Computed values

Calculations on the CaZnSi2O6 clinopyroxene (010) surface (top layer a half-occupied layer of O, then Ca) with r2SCAN yield a surface energy γ of 0.95 J/m2.
Calculations on the manganese chromite (100) surface in #227 (top layer a half-occupied layer of Mn, then 2 O) with r2SCAN+U yield a surface energy γ of 1.52 J/m2.
With r2SCAN, we obtain for the indium vanadate (110) surface in #63 (top layer a half-occupied layer of In, then O) a surface energy γ of 1.31 J/m2.
Calculations on the (131) surface of NbRh2 in Cmmm (ending in Nb over 4 Rh) with r2SCAN yield a surface energy γ of 2.34 J/m2.
With r2SCAN, we obtain for the (110) surface of YGaO3 in C2/c (ending in O over Y) a surface energy γ of 1.13 J/m2.
Calculations on the SrV3O7 (101) surface in #59 (top layer O (out of VO), then 2 O, Sr, V (out of VO) and 2 O) with r2SCAN+U yield a surface energy γ of 0.74 J/m2.
With r2SCAN, we obtain for the (100) surface plane of Cs3(HSeO4)(SeO4) in #11 (top layer 2 Cs, then 2 O) a surface energy γ of 0.15 J/m2.
With r2SCAN, we obtain for the lanthanum copper oxytelluride (101) surface in #129 (top layer Te, then CuO) a surface energy γ of 0.63 J/m2.
With r2SCAN, we obtain for the (100) surface of MoSi in P4/nmm (ending in half a plane of MoSi over MoSi) a surface energy γ of 2.97 J/m2.
Calculations on the (110) surface of ScZrN2 in P4/mmm (ending in ScZrN2 over ScZrN2) with r2SCAN yield a surface energy γ of 1.50 J/m2.
With r2SCAN, we obtain for the YNiGa (101) surface in #62 (top layer Y, then YNi) a surface energy γ of 1.15 J/m2.
Calculations on the CaV2O4 (110) surface in #20 (top layer O, then 2 V) with r2SCAN+U yield a surface energy γ of 1.44 J/m2.
Calculations on the o-Mo9Se11 (110) surface (top layer Se (out of MoSe3), then Se, 2 Mo, MoSe2 (out of MoSe3) and Mo) with r2SCAN yield a surface energy γ of 0.43 J/m2.
With r2SCAN+U, we obtain for the LaCoB3O7 (221) surface in #67 (top layer 2 O, then B) a surface energy γ of 0.96 J/m2.
Calculations on the osmium tetrabromide (011) surface in #61 (top layer Br (out of OsBr3), then Br (out of OsBr3), OsBr2 (out of OsBr3), Br, OsBr2 (out of OsBr3) and Br) with r2SCAN+rVV10 yield a surface energy γ of 0.17 J/m2.
Calculations on the vanadium monoselenide (11-20) surface in #194 (top layer Se, then V) with r2SCAN yield a surface energy γ of 1.11 J/m2.
With r2SCAN+rVV10, we obtain for the BaCa2Se3 (10-11) surface in #164 (top layer a half-occupied layer of Se, then Ca, Se and Ba) a surface energy γ of 0.72 J/m2.
Calculations on the rocksalt tin monophosphide (110) surface in #225 (top layer SnP, then SnP) with r2SCAN yield a surface energy γ of 0.61 J/m2.
With r2SCAN+rVV10, we obtain for the Ba2GaGeN (100) surface in #11 (top layer BaN, then Ba) a surface energy γ of 0.52 J/m2.
With r2SCAN+rVV10, we obtain for the (001) surface of CuSb6O8(SO4)2 in P-1 (ending in O over O and S) a surface energy γ of 0.28 J/m2.
Calculations on the (100) surface of MnInAlTe4 in I-4 (ending in half a plane of Te over MnInAl) with r2SCAN+rVV10 yield a surface energy γ of 0.55 J/m2.
With r2SCAN, we obtain for the La2MoO6 (112) surface in #142 (top layer O, then 2 La) a surface energy γ of 0.70 J/m2.
Calculations on the stannite Ag2CdGeSe4 (001) surface (top layer a half-occupied layer of Ag, then 2 Se) with r2SCAN+rVV10 yield a surface energy γ of 0.34 J/m2.
With r2SCAN, we obtain for the Na2RuO3 (010) surface in #15 (top layer Na3RuO4, then 2 O) a surface energy γ of 1.19 J/m2.